| Crystal | Space group | System | Functional | Remark | Result |
|---|---|---|---|---|---|
| AlF$_3$ | - | primary F recoil, α-AlF3 structure, bonded to 2 Al, 176-atom cell at 0 K, kicked along [-0.74 -0.26 1 0.58], 97° from pointing at a bonded neighbour, on a line that passes 0.1 Å from the F atom 2.9 Å ahead, one trajectory after a recoil of 24.8 eV | HSE06 on r2SCAN geometries | not checked against measurements | max. PE over trajectory frames (perfect lattice taken as zero) 16.14 eV |
| WS$_2$ | - | primary S recoil, 2H polytype, bonded to 3 W, 150-atom cell at 0 K, at r2SCAN+rVV10's lattice, kicked along [0.7 0.3 -1 0.48], 31° from pointing at a bonded neighbour, on a line that passes 0.8 Å from the S atom 4.4 Å ahead, one trajectory after a recoil of 56.3 eV | r2SCAN molecular dynamics | - | excess potential energy over the defect-free crystal at t = 39.24 fs 17.09 eV; excess potential energy over the defect-free crystal at t = 58.14 fs 32.65 eV; excess potential energy over the defect-free crystal at t = 89.43 fs 40.23 eV; excess potential energy over the defect-free crystal at t = 133.63 fs 39.52 eV; excess potential energy over the defect-free crystal at t = 197.01 fs 32.36 eV; excess potential energy over the defect-free crystal at t = 293.95 fs 34.09 eV |
| SiO$_2$ | - | primary O recoil, α-quartz structure, bonded to 2 Si, 180-atom cell at 0 K, kicked about 3° off the line of one of its bonds, towards that neighbour, 3° from pointing at a bonded neighbour, 71° from the c axis, on a line that passes 0.1 Å from the Si atom 1.6 Å ahead, one trajectory after a recoil of 51.4 eV | r2SCAN molecular dynamics | the pseudopotentials are a few % off in the closest collision | excess potential energy over the defect-free crystal at t = 313.14 fs 28.93 eV; excess potential energy over the defect-free crystal at t = 470.82 fs 24.78 eV; excess potential energy over the defect-free crystal at t = 702.04 fs 21.00 eV |
| WSe2 | - | recoiling Se atom, 2H polytype, bonded to 3 W, 150-atom cell at 0 K, at r2SCAN+rVV10's lattice, kicked along [-0.11 -0.89 1 -0.55], 104° from pointing at a bonded neighbour, on a line that passes 1.2 Å from the Se atom 4.9 Å ahead, one trajectory after a recoil of 11.9 eV | HSE06 on r2SCAN geometries | not checked against measurements; may be off, as a trajectory didn't conserve energy well | max. PE over trajectory frames (perfect lattice taken as zero) 10.29 eV |
| BN | F-43m | recoiling B atom, bonded to 4 N, 184-atom cell at 0 K, kicked about 3° off [110], 38° from pointing at a bonded neighbour, on a line that passes 0.1 Å from the B atom 2.5 Å ahead, one trajectory after a recoil of 27.1 eV | r2SCAN molecular dynamics | - | excess potential energy over the defect-free crystal at t = 2.05 fs 3.18 eV; excess potential energy over the defect-free crystal at t = 3.08 fs 6.53 eV; excess potential energy over the defect-free crystal at t = 4.72 fs 9.95 eV; excess potential energy over the defect-free crystal at t = 7.25 fs 12.17 eV; excess potential energy over the defect-free crystal at t = 10.2 fs 15.27 eV; excess potential energy over the defect-free crystal at t = 15.08 fs 19.54 eV |
| ordered In$_{0.5}$Ga$_{0.5}$As | - | primary Ga recoil, CuAu-ordered zinc blende structure, bonded to 4 As, 144-atom cell at 0 K, kicked about 3° off [-1-1-1], 68° from pointing at a bonded neighbour, on a line that passes 2.2 Å from the In atom 3.5 Å ahead, one trajectory after a recoil of 7.57 eV | PBEsol on r2SCAN geometries | not checked against measurements | max. PE over trajectory frames (perfect lattice taken as zero) 5.61 eV |
| Sb$_2$Te$_3$ | - | primary Te recoil, tetradymite structure, bonded to 3 Sb, 140-atom cell at 0 K, at r2SCAN+rVV10's lattice, kicked about 3° off [10-10], 64° from pointing at a bonded neighbour, on a line that passes 1.8 Å from the Sb atom 4.9 Å ahead, one trajectory after a recoil of 8.29 eV | PBEsol on r2SCAN geometries | not checked against measurements | max. PE over trajectory frames (perfect lattice taken as zero) 5.40 eV |
| Al$_2$O$_3$ | - | primary Al recoil, corundum structure, bonded to 6 O, 190-atom cell at 0 K, kicked along [0.22 -0.47 0.25 1], 41° from pointing at a bonded neighbour, on a line that passes 0.7 Å from the Al atom 2.6 Å ahead, one trajectory after a recoil of 39.1 eV | RPBE on r2SCAN geometries | not checked against measurements | max. PE over trajectory frames (perfect lattice taken as zero) 25.42 eV |
| AlAs | F-43m | recoiling Al atom, bonded to 4 As, 144-atom cell at 0 K, kicked along [-1 1 0.2], 43° from pointing at a bonded neighbour, on a line that passes 0.6 Å from the Al atom 4.0 Å ahead, one trajectory after a recoil of 10.9 eV | HSE06 on r2SCAN geometries | not checked against measurements | max. PE over trajectory frames (perfect lattice taken as zero) 9.59 eV |